When the point defect Sb$_{\mathrm{S}}$ in rhombohedral MoS$_2$ (on the 3a site with 3 Mo neighbours at a mean 2.40 Å, in the growth that favours it most, with chemical potentials relative to the elements of -0.04 eV for Sb and -1.44 eV for S) is calculated with r²SCAN+rVV10 with HSE06 band edges + a hydrogenic model with r²SCAN's band mass (remark: not converged with the cell's size; not checked against measurements), the formation energy at the VBM for charge state 0 is 1.26 eV.
We ran HSE on the point defect Ru$_{\mathrm{Hf}}$ in ferroelectric orthorhombic HfO$_2$ (with the pure elements as reservoirs) (remark: a hybrid suits this metal reservoir poorly; not checked against measurements) and found that its formation energy at the VBM for charge state -1 is 11.66 eV, its formation energy at the VBM for charge state -2 is 15.63 eV and its formation energy at the VBM for charge state -4 is 25.38 eV.
We ran HSE on the point defect As$_{\mathrm{O}}$ in quartz-type GeO$_2$ (with the pure elements as reservoirs) (remark: an unsure finite-size correction; not checked against measurements) and found that its formation energy at the VBM for charge state +5 is -5.52 eV.
When the point defect As$_{\mathrm{Y}}$ in C-type Y$_2$O$_3$ (on the 8a site with 6 O neighbours at a mean 2.28 Å, in the growth that favours it most, with chemical potentials relative to the elements of 0 eV for As and -6.08 eV for Y) is calculated with r²SCAN with HSE06 band edges (remark: not checked against measurements), the formation energy at the VBM for charge state +2 is -3.34 eV, the formation energy at the VBM for charge state +1 is -0.33 eV, the formation energy at the VBM for charge state 0 is 1.62 eV, the formation energy at the VBM for charge state -1 is 6.43 eV, the formation energy at the VBM for charge state -2 is 10.38 eV and the defect formation energy E^f for a mid-gap Fermi level is 1.62 eV.
When the point defect H$_{\mathrm{O}}$ in anatase TiO$_2$ (space group I4$_1$/amd) (in the growth that favours it most, with chemical potentials relative to the elements of -0.71 eV for H and -3.99 eV for O) is calculated with r²SCAN with HSE06 band edges + a hydrogenic model with r²SCAN's band mass (remark: not checked against measurements), the formation energy at the VBM for charge state 0 is 1.17 eV.
When the point defect Br$_{\mathrm{O}}$ in alpha-NbO$_2$ (space group I4$_1$/a) (on the 16f site with 3 Nb neighbours at a mean 2.04 Å, in the growth that favours it most, with chemical potentials relative to the elements of -1.28 eV for Br and -3.82 eV for O) is calculated with r²SCAN with HSE06 band edges (remark: a lower state may be missing; not converged with the cell's size; not checked against measurements), the formation energy at the VBM for charge state +1 is 2.07 eV and the defect formation energy E^f for a mid-gap Fermi level is 2.82 eV.
We ran r²SCAN with HSE06 band edges on Nb on Si's site in 3C-SiC (space group F-43m) (in the growth that favours it most, with chemical potentials relative to the elements of -1.28 eV for Nb and -0.59 eV for Si) (remark: not checked against measurements) and found that its formation energy at the VBM for charge state +1 is 1.77 eV and its defect formation energy E^f for a mid-gap Fermi level is 2.88 eV.
When vanadium on the gallium site in GaP (in the growth that favours it most, with chemical potentials relative to the elements of -1.63 eV for V and -0.9 eV for Ga) is calculated with r²SCAN with HSE06 band edges (remark: not converged with the cell's size; not checked against measurements), the formation energy at the VBM for charge state +1 is 1.37 eV.
We ran r²SCAN with HSE06 band edges on the point defect As$_{\mathrm{O}}$ in tetragonal ZrO$_2$ (in the growth that favours it most, with chemical potentials relative to the elements of -0.21 eV for As and -4.35 eV for O) (remark: not checked against measurements) and found that its formation energy at the VBM for charge state +4 is -7.39 eV, its formation energy at the VBM for charge state +3 is -4.73 eV, its formation energy at the VBM for charge state +2 is -1.19 eV, its formation energy at the VBM for charge state +1 is 1.60 eV, its formation energy at the VBM for charge state 0 is 5.67 eV and its formation energy at the VBM for charge state -1 is 8.84 eV.
When the point defect Hf$_{\mathrm{In}}$ in ZnInGaO$_4$ (space group R3m) (in the growth that favours it most, with chemical potentials relative to the elements of -5.26 eV for Hf and -0.02 eV for In) is calculated with r²SCAN with HSE06 band edges (remark: not checked against measurements), the formation energy at the VBM for charge state +1 is -2.33 eV and the defect formation energy E^f for a mid-gap Fermi level is -0.81 eV.
When the point defect Hf$_{\mathrm{B}}$ in h-BN (space group P6$_3$/mmc) (in the growth that favours it most, with chemical potentials relative to the elements of -2.45 eV for Hf and -1.24 eV for B) is calculated with r²SCAN+rVV10 with HSE06 band edges (remark: not converged with the cell's size; not checked against measurements), the formation energy at the VBM for charge state +1 is 1.81 eV, the formation energy at the VBM for charge state 0 is 5.67 eV, the formation energy at the VBM for charge state -1 is 10.35 eV, the formation energy at the VBM for charge state -2 is 15.99 eV and the defect formation energy E^f for a mid-gap Fermi level is 4.57 eV.
When W on Ta's site in Ta3N5 (space group Cmcm) (on the 8f site with 6 N neighbours at a mean 2.09 Å, with chemical potentials relative to the elements of 0 eV for W and -1.68 eV for Ta) is calculated with r²SCAN with HSE06 band edges (remark: not checked against measurements), the formation energy at the VBM for charge state +1 is -1.01 eV, the formation energy at the VBM for charge state 0 is 1.11 eV, the formation energy at the VBM for charge state -1 is 3.46 eV, the formation energy at the VBM for charge state -2 is 5.85 eV and the defect formation energy E^f for a mid-gap Fermi level is 0.12 eV.
We ran r²SCAN with HSE06 band edges on the point defect Au$_{\mathrm{i}}$ in Ge (in the growth that favours it most, with chemical potentials relative to the elements of 0 eV for Au) (remark: an unsure finite-size correction; a lower state may be missing; not checked against measurements) and found that its formation energy at the VBM for charge state +1 is 2.40 eV and its defect formation energy E^f for a mid-gap Fermi level is 2.77 eV.
We ran r²SCAN with HSE06 band edges on the point defect P$_{\mathrm{i}}$ in Dy$_2$O$_3$ (space group Ia-3) (with chemical potentials relative to the elements of 0 eV for P) (remark: a lower state may be missing; an unsure finite-size correction; the guest's 4f shell is frozen; not checked against measurements) and found that its formation energy at the VBM for charge state +5 is -10.00 eV, its formation energy at the VBM for charge state +3 is -5.88 eV and its defect formation energy E^f for a mid-gap Fermi level is 2.30 eV.
When the point defect Ni$_{\mathrm{i}}$ in sinoite (Si$_2$ON$_2$) (with the pure elements as reservoirs) is calculated with HSE (remark: a lower state may be missing; a hybrid suits this metal reservoir poorly; not checked against measurements), the formation energy at the VBM for charge state -2 is 13.41 eV.
We ran r²SCAN+rVV10 with HSE06 band edges on the point defect Mg$_{\mathrm{W}}$ in tungstenite (WS$_2$) (space group P6$_3$/mmc) (in the growth that favours it most, with chemical potentials relative to the elements of -3.38 eV for Mg and -2.71 eV for W) (remark: an unsure finite-size correction; not checked against measurements) and found that its formation energy at the VBM for charge state -3 is 6.78 eV.
When As on B's site in Al7BN8 (space group Cm) (an ordered alloy, in the growth that favours it most, with chemical potentials relative to the elements of 0 eV for As and -1.72 eV for B) is calculated with r²SCAN with HSE06 band edges (remark: the host itself is unstable; the chemical potentials are unsure; not checked against measurements), the formation energy at the VBM for charge state +2 is -3.87 eV, the formation energy at the VBM for charge state +1 is -0.97 eV, the formation energy at the VBM for charge state 0 is 1.46 eV, the formation energy at the VBM for charge state -1 is 5.53 eV, the formation energy at the VBM for charge state -2 is 9.40 eV and the defect formation energy E^f for a mid-gap Fermi level is 1.21 eV.
We ran r²SCAN+rVV10 with HSE06 band edges on the point defect Ge$_{\mathrm{W}}$ in 2H-WSe$_2$ (space group P6$_3$/mmc) (in the growth that favours it most, with chemical potentials relative to the elements of -0.07 eV for Ge and -1.01 eV for W) (remark: the defect may not keep this charge in a larger cell; not checked against measurements) and found that its formation energy at the VBM for charge state +2 is 3.72 eV and its formation energy at the VBM for charge state -3 is 6.92 eV.
We ran r²SCAN with HSE06 band edges on the point defect Mo$_{\mathrm{Y}}$ in rhombohedral YOF (in the growth that favours it most, with chemical potentials relative to the elements of -0.47 eV for Mo and -5.5 eV for Y) (remark: not checked against measurements) and found that its formation energy at the VBM for charge state +3 is -6.60 eV, its formation energy at the VBM for charge state +2 is -4.56 eV, its formation energy at the VBM for charge state +1 is -1.88 eV, its formation energy at the VBM for charge state 0 is 2.57 eV, its formation energy at the VBM for charge state -1 is 7.50 eV and its formation energy at the VBM for charge state -2 is 12.91 eV.
When the point defect Cu$_{\mathrm{i}}$ in ZnTe (with the pure elements as reservoirs) is calculated with HSE (remark: a lower state may be missing; the guest may have taken a host atom's site; not checked against measurements), the formation energy at the VBM for charge state -1 is 4.04 eV.
We ran r²SCAN with HSE06 band edges + a hydrogenic model with r²SCAN's band mass on the point defect Mg$_{\mathrm{In}}$ in InN (with chemical potentials relative to the elements of -1.4 eV for Mg and 0 eV for In) (remark: an unsure finite-size correction; not checked against measurements) and found that its formation energy at the VBM for charge state 0 is 1.90 eV.
When interstitial Ag in GeSi3 (space group P-4m2) (an ordered alloy, in the growth that favours it most, with chemical potentials relative to the elements of 0 eV for Ag) is calculated with r²SCAN with HSE06 band edges (remark: a lower state may be missing; not checked against measurements), the formation energy at the VBM for charge state +1 is 1.86 eV, the formation energy at the VBM for charge state -1 is 4.14 eV and the defect formation energy E^f for a mid-gap Fermi level is 2.32 eV.
When the point defect In$_{\mathrm{Hf}}$ in ordered Hf$_{0.5}$Zr$_{0.5}$O$_2$ (space group Cmmm) (in the growth that favours it most, with chemical potentials relative to the elements of -2.98 eV for In and -9.21 eV for Hf) is calculated with r²SCAN with HSE06 band edges (remark: the host itself is unstable; the chemical potentials are unsure; not checked against measurements), the formation energy at the VBM for charge state +1 is 2.23 eV, the formation energy at the VBM for charge state -1 is 2.48 eV and the defect formation energy E^f for a mid-gap Fermi level is -0.17 eV.
We ran r²SCAN with HSE06 band edges on the point defect Fe$_{\mathrm{i}}$ in α-Al$_2$O$_3$ (in the growth that favours it most, with chemical potentials relative to the elements of 0 eV for Fe) (remark: a lower state may be missing; an unsure finite-size correction; not checked against measurements) and found that its formation energy at the VBM for charge state +4 is -5.28 eV, its formation energy at the VBM for charge state +3 is -4.71 eV and its formation energy at the VBM for charge state -4 is 40.96 eV.